Calculated properties

When AgBiNiTe3 (Pnma) is calculated with r2SCAN+rVV10, the product of resistivity and electron mean free path along the least favourable axis is 103 ×10⁻¹⁶ Ω m².